HSE12 run on Pt7ZnSi2 (No. 139), neutral zinc-on-platinum antisite (Zn_Pt) (12-fold site), supercell of 30 atoms finished: N(E) within ~0.4 eV of E_F = 0.241 states/eV per atom